Computed values

NbCl5* → NbCl4* + Cl* on Si-terminated NbSi2(10-12) with 13.7 Si/nm² preadsorbed, A = 1.53 nm²
functional: rev-vdW-DF2
remark: this method missed its lab check on clean surfaces' barriers; the layer has a lower arrangement that the search missed; the surface itself rearranges
transition-state energy relative to the gas-phase reactant: -1.40 eV
change in apparent activation energy relative to the clean surface, both measured from the gas phase: 0.81 eV

monoclinic zirconium oxide, defect pair of Zr-site Ca and a vacancy on the O sublattice, charge -1, spin 1/2, on the O site with 3 Zr at a mean 2.09 Å, about C1 symmetry, nucleus: Zr with 6 O at 2.05 to 2.27 Å, 3.48 Å from the atom with the most spin
functional: DD-PBE0 on HSE06 geometries
remark: hardly checked against measurements for such a metal; the orbital term is left out, and may be large; the isotropic part lacks core polarization
⁹¹Zr anisotropic hyperfine coupling constant b (A∥ = a + 2b): -12.2 MHz

Co(tmeda)Cl2(ads) + SiH3(ads) → Co(tmeda)Cl(ads) + SiH3Cl(ads) on CoSi2(111) with Si termination, tmeda: tetramethylethylenediamine
functional: r²SCAN+rVV10//rev-vdW-DF2
remark: the same calculation in rev-vdW-DF2 missed its lab check; only an estimate, as no saddle converged; the top lies below the separated reactants or products
activation energy relative to the separately adsorbed reactants: 0.27 eV

second intermediate in the aqueous cleavage of the Si-O bond of SiF3-OZr(OH)3 (a cluster model of a silicate of Zr) by H3PO4, 3 further explicit waters, etchant at 1 mol/L, associative path; at this point: adduct
functional: ωB97M-V/SMD//B3LYP-D4
Si–O(leaving group) Wiberg bond index: 0.49
IAO partial charge of the central Si: 2.03 e
q_IAO(leaving O): -0.81 e

SiN:H (Si-rich, amorphous, H content 13 at.%, model Si52N56H16), reaction Si-Si + NH3 → Si-NH2 + H-Si of one molecule with one Si-Si bond, post-reaction, one 2.34 Å Si–Si bond taken as typical, attacked Si bonded to 3 N and 1 Si, leaving Si to 2 N and 2 Si angled at 98°, 118°, 121° from the bond
functional: r²SCAN+rVV10
remark: the glass is a bond-switching model; other bonds change too
attacked silicon to leaving silicon distance: 2.97 angstrom
distance between the attacked Si and the N of the molecule: 1.75 angstrom
distance between the attacking molecule's nitrogen and the transferring hydrogen: 2.40 angstrom
distance between the leaving-group silicon and the transferring hydrogen: 1.45 angstrom

the reaction Ru(C2H5)Cp(CO)2* → Ru(C2H4)Cp(CO)2* + H* on Ru(10-11)
functional: optB88-vdW//rev-vdW-DF2
remark: the same calculation in rev-vdW-DF2 missed its lab check; the barrier may be far too high, as the path may not begin at the reactant's lowest pose
Ea from the adsorbed reactant: 0.74 eV

amorphous SiO2 with 4.1 OH/nm², band of the antisymmetric C-H stretch of CH3 bonded to O (6 modes per cell) at the reacting site after the step O-H* + Si(nPr)(OMe)3 → O-Si(OMe)3* + C3H8, simulation cell of 1.5 nm²
functional: r²SCAN+rVV10
remark: such values missed their lab check in r2SCAN+rVV10; one small patch, and a learned potential made the glass; the product may have lower forms
minimum harmonic wavenumber among the band's modes: 3076 cm⁻¹
ν̃_harm of the band's highest-wavenumber component: 3132 cm⁻¹
harmonic vibrational frequency for an electric field normal to the surface: 3111 cm⁻¹
harmonic wavenumber for an electric field parallel to the surface: 3091 cm⁻¹

hydroxylated anatase TiO2(001), with 4.7 terminal OH per nm², recoil ejection of O from the surface, O recoil perpendicular to and away from the surface, site 1.62 Å below the outermost atom, 2 O–Ti surface bonds, cell area 1.28 nm², 0 K
functional: HSE06 on r²SCAN geometries
remark: not checked against measurements
unrelaxed removal energy of neutral O (all atoms fixed): 8.34 eV

Si2CN4 (silicon carbodiimide nitride) (Aea2, No. 41), C-site Sc
functional: r²SCAN
remark: this charge state isn't settled
Sc local moment for q = +2 (PAW sphere): 0.01 μ_B
Sc local moment for q = 0 (PAW sphere): -0.09 μ_B
Sc local moment for q = -2 (PAW sphere): 0.02 μ_B

gaseous LaH(NEtMe)2, name: bis(ethylmethylamido)hydridolanthanum
functional: binary-encounter-Bethe (BEB) theory on Hartree-Fock orbitals with an ωB97M-V threshold
remark: not checked against measurements
peak electron-impact TICS: 27.0 Å²
position of the maximum in the electron ionisation cross-section: 72 eV

amorphous In-Ga-Zn oxide (In:Ga:Zn = 10:1:1), O atom (neighbours In at 2.05 Å (which has 5 O), In at 2.11 Å (5 O), In at 2.12 Å (6 O)), defect-free, quenched sample 7, 1 eV broadening, energy scale calibrated to ZnO's measured peak
functional: LAK with a full core hole on r²SCAN geometries
remark: not checked against measurements; a learned potential made the glass
O K-edge XANES peak height (absolute cross section, peak 1 of 4): 0.90 Mb
O K-edge XAS peak cross-section (peak 2 of 4): 0.61 Mb
O K-edge XAS peak height (absolute cross section, 3rd of 4 peaks): 0.62 Mb
O K-edge NEXAFS peak height (absolute cross section, 4th of 4 peaks): 0.44 Mb

interstitial oxygen close to the interface of a HfO2/SiO2 bilayer on (001)-oriented Si0.75Ge0.25 biaxially strained to the Si lattice constant, 0.9 Å into the amorphous SiO2 from interface 1, the upper (001) face of Si0.75Ge0.25 against SiO2, bonded to 2 Si at charge 0, bonded to 2 Si at charge -2, Fermi level at the VBM of Si0.75Ge0.25, against O2 molecules
functional: HSE06
remark: one site in one model; its rebonding leaves an atom further out short of a bond; the defect moves or rebonds away from this site; not converged with the cell's size; not checked against measurements
formation energy (q = 0): -1.26 eV
formation energy (q = -1): -0.70 eV

SiH2Cl2 on the 2×1 reconstructed Si(100) surface terminated by one Br per dimer atom, molecular adsorbate, areal density 0.85 nm⁻²
functional: r²SCAN+rVV10
net Bader charge of the adsorbate: -0.01 e
adsorption-induced vacuum level shift: 0.05 eV

aqueous cleavage of the Si-O bond of Si(OH)2-O in the ring Si(OH)2O(SiH2O)2 (a cluster model of strained SiO2) by HF2⁻ with NH4⁺, 3 extra explicit H2O, [preassociated etchant] = 1 M, associative mechanism
functional: ωB97M-V/SMD//B3LYP-D4
remark: this method missed its lab check
ΔG of the reactant complex vs. separated reactants (25 °C): 9.8 kJ/mol
Gibbs free energy of the first transition state (Si-F bond formation and H transfer) relative to the separated reactants at 25 °C: 39.4 kJ/mol
ΔGIM relative to the sum of the isolated reactants (adduct intermediate, T = 25 °C): 26.0 kJ/mol
free energy of the second transition state (Si–O bond breaking and 2 hydrogen transfers) with respect to the isolated reactants at 25 °C: 54.8 kJ/mol
Gibbs free energy of the product complex relative to the separated reactants at 25 °C: 0.9 kJ/mol

amorphous mixed oxide of indium, gallium and zinc in the atomic proportions 5:1:3, In atom (bonded to 5 O; 3.03 Å from the defect) at an O vacancy holding two H (charge 0; as two H on metals; the missing O was bonded to 2 In and 2 Zn; nearest metals In at 2.1 Å, Zn at 2.3 Å, In at 2.4 Å, Zn at 2.6 Å and Zn at 3.7 Å)
functional: r²SCAN
remark: not checked against measurements; a learned potential made the glass; with the core hole its sign may differ
In 1s BE shift (initial state only) vs. mean In BE of the defect-free film: 0.25 eV
In 1s BE shift (initial state only, same atom, defective minus pristine): 0.08 eV

polar orthorhombic (Pca21) ZrO2 with Ce on 12.5% of the cation sites, (001) thin film, -2% epitaxial strain, one Zr28Ce4O64 SQS supercell, lowest unconstrained path found for ferroelectric switching of 32 f.u.
functional: HSE06 on r²SCAN+rVV10 geometries
remark: not checked against measurements
transition-state energy for polarization switching, relative to the initial polar state: 18.3 meV per formula unit

the aqueous half-reaction [TiF(OH)(H2O)4]²⁺ + H⁺ + e⁻ ⇌ [TiF(H2O)5]²⁺
functional: ωB97M-V/SMD//B3LYP-D4 with 12 explicit outer waters
remark: the method's mean absolute error on like measurements is 0.19 V; a structure keeps a stray imaginary mode
E°_red (vs. SHE): 0.46 V

bare Rh(111) surface, band of the antisymmetric deformation of CH3 bonded to O (2 modes per cell) at the reacting site before the step OMe* + H* → MeOH (earlier: MeOH dissociates at a bond to H), simulation cell of 1.0 nm²
functional: rev-vdW-DF2
remark: not checked against measurements
IR intensity per cell from the dynamic dipole normal to the surface: 0.0 km/mol

amorphous In-Ga oxide (In:Ga = 1:2), O atom (bonded to 2 In and 2 Ga; 3.61 Å from the defect) at interstitial H (charge +1; as a hydroxyl; nearest metals Ga at 2.5 Å, In at 2.6 Å, Ga at 2.6 Å, In at 2.7 Å and In at 2.9 Å)
functional: LAK on r²SCAN geometries
remark: such values missed their lab check; a learned potential made the glass
nuclear quadrupole coupling constant C_Q of ¹⁷O: 3.48 MHz

alpha-gallium(III) nitride, defect pair of Ga-site Sn and the H interstitial, M_tot = 0 μ_B at q = +2, M_tot = 1 μ_B at q = +1, metastable state at q = +2
functional: HSE06
remark: one charge is never the lowest (negative U); the pair isn't bound at some charges
configuration-coordinate difference ΔQ between the q = +2 and q = +1 equilibrium geometries: 4.47 amu^½ Å
maximum displacement of any atom between the q = +2 and q = +1 geometries: 0.91 angstrom

substitutionally Sb-doped MgZnO2 (Pmc21, 6.25% of Mg sites, 1.3×10²¹ cm⁻³), ordered-alloy crystal, periodically repeated neutral dopant, fixed undoped r2SCAN cell, mirror-only (m) site, no spin–orbit coupling
functional: r²SCAN
remark: not checked against measurements; another form is close in energy, and other methods may prefer it
calculated ε̄ − EV of the second-lowest in-gap impurity band: 0.66 eV
calculated minimum energy of the second-lowest defect band within the gap, measured from the valence-band edge: 0.55 eV
calculated upper edge of the second-lowest in-gap impurity band relative to the VBM: 0.68 eV
filling of the second-lowest dopant-induced band in the gap: 100 %
Sb site projection of the second-lowest in-gap defect band: 23 %
Sb neighbor projection of the second-lowest in-gap impurity band: 55 %

Ga7AlAs8 (F-43m, No. 216), Ga-site Hf, site 24g of an ordered alloy, 4 As neighbours, ⟨d⟩ = 2.46 Å
functional: DD-RSH-CAM
remark: this method missed its lab check on levels
0–0 transition energy for hole capture starting from charge state 0: 1.35 eV
reorganization energy for hole capture by the q = 0 defect: 0.08 eV
PL peak position for radiative hole capture by the 0 charge state: 1.28 eV
emission bandwidth at room temperature for hole capture by a center of charge 0: 0.15 eV

3.7 HCl nm⁻² on initially bare 4H-SiC(11-20), reaction HCl(g) → HCl(surface, split or whole), cell area 1.07 nm²
functional: rev-vdW-DF2//r²SCAN+rVV10
remark: r2SCAN+rVV10 missed its lab check on metals
coverage-averaged reaction energy, 0 → this coverage: -3.39 eV
mean ΔE_rxn from 0.9 nm⁻² up to this coverage: -3.43 eV

gaseous Ph, name: phenyl radical
functional: binary-encounter-Bethe (BEB) theory on G0W0 levels//ωB97X-D3(BJ)
remark: not checked against measurements
total electron impact ionisation cross-section at 70 eV: 13.7 Å²
total electron impact ionisation cross-section at 100 eV: 13.3 Å²
total electron impact ionisation cross-section at 200 eV: 10.4 Å²
total electron impact ionisation cross-section at 500 eV: 6.09 Å²
total electron impact ionisation cross-section at 1000 eV: 3.68 Å²

shorted capacitor of polar (Pca21) Hf0.5Zr0.5O2 (001) on Ti-ended TiN(111) and under Ta-ended TaN(111), 8 cation planes thick, ordered alloy, rock-salt TiN and rock-salt TaN strained to fit the film, abrupt single-domain model, polarization counted from cubic fluorite, polarized toward the top interface, at the interface that the polarization points away from
functional: r²SCAN+rVV10
remark: not checked against measurements
interfacial Hf–Ti contact density (Hf in the film, Ti in the electrode): 13.9 per nm²
minimum distance between Hf in the film and Ti in the electrode: 2.96 angstrom
average Hf–Ti contact length (Hf in the film, Ti in the electrode): 3.47 angstrom

t-phase ZrO2 (P42/nmc) with 12.5% Y (cation-site basis) and 3.12% compensating O vacancies (O-site basis), in-plane lattice fixed to the polar phase's (001) plane at -2% biaxial strain, most stable orientation of this phase, one Zr28Y4O62 special quasirandom structure
functional: PBEsol
remark: the same calculation in r2SCAN+rVV10 missed its lab check; a more distorted form of the stress-free polar phase is lower
ΔE vs. polar Pca21 film: -60.7 meV per formula unit

InGaZnO4 (indium gallium zinc oxide) (P2/m, No. 10), defect pair of In-site Hf and Zn-site Li, Ga and Zn ordered in rows, charge +1, spin 1/2, on the In site with 6 O at a mean 2.19 Å, about C1 symmetry, nucleus: Zn with 4 O at 1.93 to 1.98 Å, 2.52 Å from the atom with the most spin
functional: r²SCAN on HSE06 geometries
remark: the isotropic part lacks core polarization
isotropic hyperfine coupling constant of ⁶⁷Zn: -18.5 MHz
b(⁶⁷Zn) (hyperfine convention A∥ = a + 2b): 3.36 MHz

aqueous oxidation of the Si-Si bond of SiH(OH)-SiH2 in the ring SiH(OH)(SiH2)5 (a cluster model of amorphous silicon) by peracetic acid, multistep oxidation in 1 M etchant with 3 extra explicit solvent waters
functional: LC-ωPBE-D3(BJ)/SMD//B3LYP-D4
remark: this method missed its lab check
free energy of activation ΔG_act (25 °C, max. rise from reactants or any prior minimum): 94.0 kJ/mol
lg(k/s⁻¹) per bond from Eyring theory at 25 °C and c(etchant) = 1 mol/L: -3.7

zinc blende SiGe (F-43m, No. 216), Si-site Au, chemically ordered alloy, total spin moment of 1 μ_B in the 0 charge state and 0 μ_B in the -1 charge state
functional: DD-r²SCAN
remark: the spin is unsure; such values missed their lab check
relaxation energy in charge state 0, from the equilibrium geometry of charge state -1: 0.09 eV
Huang–Rhys factor in charge state 0, starting from the geometry of charge state -1: 6.5
effective mode energy in charge state 0, one-dimensional 0/-1 configuration coordinate: 14 meV
relaxation energy in charge state -1, from the equilibrium geometry of charge state 0: 0.10 eV
Huang–Rhys factor in charge state -1, starting from the geometry of charge state 0: 7.2
effective mode energy in charge state -1, one-dimensional 0/-1 configuration coordinate: 14 meV

Cl substituting for Mo at the coincidence interface of tetragonal MoSi2(110) with Ru(0001), one solute atom per 1.24 nm², matched at 7:19 surface cells, rotated by 4.2°, Ru strained by 1.6% and 1.3%
functional: RPBE
remark: the same calculation in r2SCAN missed its lab check; an idealized interface, with no sites tried inside the Ru; the conductor would break within itself first
Rice-Wang change in cleavage work per impurity atom (negative when embrittling), impurity left on the MoSi2 side of the cleaved interface: -3.57 eV

hydroxylated m-HfO2(-111) surface with terminal OH, bridging OH and H2O coverages of 2.3, 2.3 and 2.3 nm⁻², surface Hf atom (bonded to 6 O, and to F of the adsorbate; 1.9 Å below the adsorbate-free surface's top heavy atom; one of 2 alike) beside reacted NF3 (split into FNO (with O from the slab, with no bond to the surface) and 2 × F (on Hf)), coverage = 0.76/nm2
functional: HSE06 ΔSCF on r²SCAN+rVV10 geometries
remark: its lab check passed, but had no case like this; other products may be lower; less sure for a transition metal in a compound
Hf 4f7/2 relative binding energy (substrate line set to zero): 0.15 eV

amorphous In-Ga-Zn oxide (In:Ga:Zn = 4:1:1), In atom (bonded to 4 O; 1.74 Å from the defect) at an O vacancy with one H 3.7 Å away (charge -1; as H on metal; the missing O was bonded to 4 In; the metals nearest to the vacant site are Ga at 1.7 Å, In at 1.7 Å, In at 1.8 Å, In at 3.2 Å and Zn at 3.6 Å)
functional: LAK on r²SCAN geometries
remark: such values missed their lab check, which had only other elements; a learned potential made the glass; it may ionize in a larger cell; metals trap two of the electrons, and in HSE06 such forms are almost never as stable as charge +1
¹¹⁵In quadrupolar coupling constant C_Q: -136 MHz